DFT results

Calculations on monoclinic CuSiB$_6$S$_2$ (#12) with r²SCAN+rVV10 yield a mass density of 3.17 g/cc and an E$_{coh}$ per atom of 5.47 eV per atom.
With DFT (r2SCAN), we obtain for SrCd(CO3)2 (R-3) a mass density of 4.13 g/cc, an energy above the convex hull of competing phases of 26 meV/atom and an E$_{coh}$ per atom of 5.47 eV per atom.
Calculations on triclinic Rb$_4$Pb$_2$Ti$_3$O$_7$ (#2) (non-spin-polarized) with r²SCAN+rVV10 yield a mass density of 4.70 g/cc and an E$_{coh}$ per atom of 5.13 eV per atom.
Calculations on orthorhombic CsRb$_2$AuGe$_4$ (#59) with r²SCAN+rVV10 yield a mass density of 4.97 g/cc and an E$_{coh}$ per atom of 3.13 eV per atom.
With r²SCAN+rVV10, we obtain for NaRu4P4 (Cmmm) a mass density of 6.26 g/cc, an E$_{coh}$ per atom of 5.27 eV per atom and a D(E$_F$) of 0.465 per eV per atom.
Calculations on tetragonal CsCoF$_4$ (#127) with r²SCAN+U yield a mass density of 4.58 g/cc and an energy above the convex hull of competing phases of -34 meV/atom.
Calculations on CuFeS2 (P-42m) with DFT (r2SCAN) yield a mass density of 4.00 g/cc and an E$_{coh}$ per atom of 4.12 eV per atom. Experiment gives CuFeS2 (chalcopyrite, I-42d) a density of 4.3 g/cm³ (from specific gravity).
With DFT-PBE, we obtain for monoclinic Na$_4$SnO$_3$ (#9) a mass density of 2.94 g/cc, an energy above the convex hull of competing phases of 43 meV/atom and an E$_{coh}$ per atom of 3.45 eV per atom.
Calculations on trigonal Ge (#164) with DFT (r2SCAN) yield a mass density of 5.25 g/cc, an energy above the convex hull of competing phases of 86 meV/atom, an E$_{coh}$ per atom of 3.79 eV per atom and a D(E$_F$) of 0.21 per eV per atom. Experiment gives Ge (Fd-3m) a cohesive energy of 372 kJ/mol (bulk heat of sublimation). Experiment gives Ge (diamond, Fd-3m) a density of 5.35 g/cm³ (293 K).
Calculations on K2LiMnF6 (I4/mmm) with r²SCAN+U yield a mass density of 3.31 g/cc and an energy above the convex hull of competing phases of -18 meV/atom.
Calculations on monoclinic Li$_3$TiCl$_6$ (#12) with r²SCAN+U+rVV10 yield a mass density of 2.37 g/cc and an energy above the convex hull of competing phases of 3 meV/atom.
Calculations on FeAu2Be (P4mm) with DFT-PBE yield a mass density of 13.81 g/cc, an energy above the convex hull of competing phases of 16 meV/atom, an E$_{coh}$ per atom of 3.77 eV per atom and a D(E$_F$) of 0.47 per eV per atom.
With DFT (r2SCAN), we obtain for hexagonal Hf$_3$Re$_3$Si$_2$C (#189) a mass density of 14.69 g/cc, an energy above the convex hull of competing phases of 248 meV/atom, an E$_{coh}$ per atom of 7.07 eV per atom and a D(E$_F$) of 0.34 per eV per atom.
With r²SCAN+rVV10, we obtain for RuMo2Te4 (P-1) (no spin) a mass density of 7.57 g/cc and an E$_{coh}$ per atom of 4.46 eV per atom.
Calculations on tetragonal MnCrO$_4$ (#109) with DFT (r2SCAN) yield a mass density of 5.08 g/cc, an energy above the convex hull of competing phases of 17 meV/atom, an E$_{coh}$ per atom of 5.09 eV per atom and a D(E$_F$) of 0.14 per eV per atom.
With DFT (r2SCAN), we obtain for tetragonal KBCl$_4$ (#121) a mass density of 1.93 g/cc, an energy above the convex hull of competing phases of -44 meV/atom and an E$_{coh}$ per atom of 3.58 eV per atom.